DFT results

Formula & System & Theory & Remark & Result \\
\hline
amorphous mixed oxide of indium, gallium and zinc in the atomic proportions 4:1:1 & O atom (bonded to 2 In and 1 Ga; to 3 In without the defect; 3.26 Å from the defect) at interstitial H (charge +1; as a hydroxyl; nearest metals Ga at 2.7 Å, Ga at 2.7 Å, In at 2.8 Å, In at 2.8 Å and In at 3.0 Å) & r2SCAN meta-GGA & not checked against measurements; a learned potential made the glass; without the cell's charged background, about 0.2 eV higher per unit of positive charge; with the core hole its sign may differ & initial-state O 1s core-level shift (CLS) from the mean O binding energy in the defect-free film -0.45 eV; initial-state ΔBE(O 1s) vs. the same atom without the defect 0.36 eV \\
amorphous Ga2O3 & O atom (bonded to 4 Ga; 3.74 Å from the defect) at an O vacancy (charge +2; the missing O was bonded to 3 Ga; nearest metals Ga at 1.9 Å, Ga at 1.9 Å, Ga at 2.0 Å, Ga at 3.1 Å and Ga at 3.2 Å) & r2SCAN meta-GGA & not checked against measurements; a learned potential made the glass; without the cell's charged background, about 0.2 eV higher per unit of positive charge; with the core hole its sign may differ & initial-state O 1s core-level shift (CLS) from the mean O binding energy in the defect-free film 0.71 eV; initial-state ΔBE(O 1s) vs. the same atom without the defect 0.24 eV \\
a-In-Ga-O (cation ratio In:Ga = 2:1) & O atom (bonded to 3 In and 1 Ga; 3.02 Å from the defect) at an O vacancy holding one H (charge -1; as H on metal; the missing O was bonded to 2 In and 1 Ga; nearest metals Ga at 1.6 Å, In at 1.9 Å, In at 2.4 Å, In at 3.1 Å and Ga at 3.1 Å) & r2SCAN meta-GGA & not checked against measurements; a learned potential made the glass; metals trap two of the electrons, and in HSE06 such forms are almost never as stable as charge +1; without the cell's charged background, about 0.2 eV higher per unit of positive charge; with the core hole its sign may differ & initial-state O 1s core-level shift (CLS) from the mean O binding energy in the defect-free film -0.14 eV; initial-state ΔBE(O 1s) vs. the same atom without the defect -0.09 eV \\
a-In-Zn-O (cation ratio In:Zn = 1:3) & O atom (bonded to 3 In and 1 Zn; 2.85 Å from the defect) at an O vacancy (charge +2; the missing O was bonded to 1 In and 3 Zn; nearest metals Zn at 2.3 Å, In at 2.3 Å, Zn at 2.6 Å, Zn at 2.7 Å and Zn at 2.7 Å) & r2SCAN meta-GGA & not checked against measurements; a learned potential made the glass; without the cell's charged background, about 0.2 eV higher per unit of positive charge; with the core hole its sign may differ & initial-state O 1s core-level shift (CLS) from the mean O binding energy in the defect-free film 0.48 eV; initial-state ΔBE(O 1s) vs. the same atom without the defect 0.18 eV \\
amorphous In-Ga-Zn oxide (In:Ga:Zn = 1:3:6) & O atom (bonded to 1 In and 2 Zn; 2.89 Å from the defect) at interstitial H (charge +1; as a hydroxyl; nearest metals Zn at 2.3 Å, Zn at 2.4 Å, Zn at 2.8 Å, Zn at 2.9 Å and In at 2.9 Å) & r2SCAN meta-GGA & not checked against measurements; a learned potential made the glass; without the cell's charged background, about 0.2 eV higher per unit of positive charge; with the core hole its sign may differ & initial-state O 1s core-level shift (CLS) from the mean O binding energy in the defect-free film -0.46 eV; initial-state ΔBE(O 1s) vs. the same atom without the defect 0.09 eV \\
a-Ga-Zn-O (cation ratio Ga:Zn = 1:1) & O atom (bonded to 1 Ga and 2 Zn; 2.92 Å from the defect) at an O vacancy holding one H (charge +1; as H on metal; the missing O was bonded to 2 Ga and 1 Zn; nearest metals Zn at 1.9 Å, Ga at 2.0 Å, Ga at 3.1 Å, Zn at 3.3 Å and Zn at 3.5 Å) & r2SCAN meta-GGA & not checked against measurements; a learned potential made the glass; without the cell's charged background, about 0.2 eV higher per unit of positive charge; with the core hole its sign may differ & initial-state O 1s core-level shift (CLS) from the mean O binding energy in the defect-free film -0.46 eV; initial-state ΔBE(O 1s) vs. the same atom without the defect 0.18 eV \\
amorphous mixed oxide of indium, gallium and zinc in the atomic proportions 10:1:1 & O atom (bonded to 2 In and 1 Ga; 3.32 Å from the defect) at an O vacancy (charge +2; the missing O was bonded to 2 In and 1 Zn; nearest metals Zn at 1.9 Å, In at 2.2 Å, In at 2.3 Å, In at 3.2 Å and In at 3.5 Å) & r2SCAN meta-GGA & not checked against measurements; a learned potential made the glass; without the cell's charged background, about 0.2 eV higher per unit of positive charge; with the core hole its sign may differ & initial-state O 1s core-level shift (CLS) from the mean O binding energy in the defect-free film 0.10 eV; initial-state ΔBE(O 1s) vs. the same atom without the defect 0.16 eV \\
a-In-Zn-O (cation ratio In:Zn = 1:2) & O atom (bonded to 1 In and 3 Zn; 2.94 Å from the defect) at an O vacancy with one H 2.9 Å away (charge -1; as H on metal; the missing O was bonded to 1 In and 3 Zn; the metals nearest to the vacant site are Zn at 1.5 Å, Zn at 1.6 Å, Zn at 1.9 Å, In at 2.7 Å and In at 2.9 Å) & r2SCAN meta-GGA & not checked against measurements; a learned potential made the glass; metals trap two of the electrons, and in HSE06 such forms are almost never as stable as charge +1; without the cell's charged background, about 0.2 eV higher per unit of positive charge; with the core hole its sign may differ & initial-state O 1s core-level shift (CLS) from the mean O binding energy in the defect-free film 0.35 eV; initial-state ΔBE(O 1s) vs. the same atom without the defect 0.10 eV \\
a-In-Ga-O (cation ratio In:Ga = 3:1) & O atom (bonded to 3 In and 1 Ga; 3.43 Å from the defect) at an O vacancy holding two H (charge 0; as two H on metals; the missing O was bonded to 3 In and 1 Ga; nearest metals Ga at 2.1 Å, In at 2.2 Å, In at 2.2 Å, In at 2.3 Å and In at 3.6 Å) & r2SCAN meta-GGA & not checked against measurements; a learned potential made the glass; with the core hole its sign may differ & initial-state O 1s core-level shift (CLS) from the mean O binding energy in the defect-free film 0.16 eV; initial-state ΔBE(O 1s) vs. the same atom without the defect 0.01 eV \\
amorphous mixed oxide of indium, gallium and zinc in the atomic proportions 3:1:1 & O atom (bonded to 4 In; 3.39 Å from the defect) at interstitial H (charge -1; as H on metal; nearest metals In at 1.8 Å, In at 1.9 Å, In at 3.1 Å, In at 3.3 Å and Ga at 3.4 Å) & r2SCAN meta-GGA & not checked against measurements; a learned potential made the glass; usually not the lowest form at this charge; without the cell's charged background, about 0.2 eV higher per unit of positive charge; with the core hole its sign may differ & initial-state O 1s core-level shift (CLS) from the mean O binding energy in the defect-free film 0.08 eV; initial-state ΔBE(O 1s) vs. the same atom without the defect -0.09 eV \\
a-Ga-Zn-O (cation ratio Ga:Zn = 5:1) & O atom (bonded to 2 Ga and 1 Zn; 2.88 Å from the defect) at an O vacancy with two H 2.7 and 4.2 Å away (charge +2; as one H on metal and a hydroxyl; the missing O was bonded to 3 Ga; the metals nearest to the vacant site are Ga at 2.0 Å, Ga at 2.1 Å, Ga at 2.4 Å, Ga at 2.8 Å and Ga at 3.4 Å) & r2SCAN meta-GGA & not checked against measurements; a learned potential made the glass; without the cell's charged background, about 0.2 eV higher per unit of positive charge; with the core hole its sign may differ & initial-state O 1s core-level shift (CLS) from the mean O binding energy in the defect-free film -0.56 eV; initial-state ΔBE(O 1s) vs. the same atom without the defect -0.24 eV \\
a-In-Ga-O (cation ratio In:Ga = 1:5) & O atom (bonded to 1 In and 2 Ga; 2.41 Å from the defect) at interstitial H (charge -1; as H on metal; nearest metals Ga at 1.5 Å, Ga at 2.2 Å, Ga at 2.6 Å, Ga at 3.2 Å and Ga at 3.3 Å) & r2SCAN meta-GGA & not checked against measurements; a learned potential made the glass; usually not the lowest form at this charge; without the cell's charged background, about 0.2 eV higher per unit of positive charge; with the core hole its sign may differ & initial-state O 1s core-level shift (CLS) from the mean O binding energy in the defect-free film -0.92 eV; initial-state ΔBE(O 1s) vs. the same atom without the defect -0.18 eV \\
amorphous mixed oxide of indium, gallium and zinc in the atomic proportions 3:2:1 & O atom (bonded to 2 In, 1 Ga and 1 Zn; 2.96 Å from the defect) at interstitial H (charge -1; as H on metal; nearest metals Ga at 1.6 Å, Ga at 2.9 Å, In at 3.0 Å, Zn at 3.5 Å and Ga at 3.5 Å) & r2SCAN meta-GGA & not checked against measurements; a learned potential made the glass; usually not the lowest form at this charge; without the cell's charged background, about 0.2 eV higher per unit of positive charge; with the core hole its sign may differ & initial-state O 1s core-level shift (CLS) from the mean O binding energy in the defect-free film 0.28 eV; initial-state ΔBE(O 1s) vs. the same atom without the defect 0.15 eV \\
a-In-Zn-O (cation ratio In:Zn = 5:1) & O atom (neighbours Zn at 1.95 Å (which has 4 O), In at 2.16 Å (5 O), In at 2.17 Å (6 O), In at 2.47 Å (5 O)), quenched structure 5, no defects & r2SCAN meta-GGA & not checked against measurements; a learned potential made the glass & initial-state O 1s core-level shift (CLS) from the mean O binding energy in the defect-free film 0.39 eV \\
amorphous mixed oxide of indium, gallium and zinc in the atomic proportions 2:1:2 & O atom (bonded to 3 In; 3.18 Å from the defect) at an O vacancy (charge 0; the missing O was bonded to 2 Ga and 1 Zn; nearest metals Ga at 1.3 Å, Zn at 1.9 Å, Ga at 2.7 Å, Zn at 2.8 Å and In at 3.4 Å) & r2SCAN meta-GGA & not checked against measurements; a learned potential made the glass; includes a lasting rearrangement of the glass; with the core hole its sign may differ & initial-state O 1s core-level shift (CLS) from the mean O binding energy in the defect-free film -0.27 eV; initial-state ΔBE(O 1s) vs. the same atom without the defect 0.22 eV \\
a-In-Zn-O (cation ratio In:Zn = 1:5) & O atom (bonded to 1 In and 3 Zn; 2.64 Å from the defect) at an O vacancy (charge 0; the missing O was bonded to 1 In and 3 Zn; nearest metals Zn at 1.3 Å, Zn at 1.5 Å, Zn at 2.1 Å, In at 2.6 Å and In at 3.4 Å) & r2SCAN meta-GGA & not checked against measurements; a learned potential made the glass; includes a lasting rearrangement of the glass; with the core hole its sign may differ & initial-state O 1s core-level shift (CLS) from the mean O binding energy in the defect-free film 0.71 eV; initial-state ΔBE(O 1s) vs. the same atom without the defect 0.30 eV \\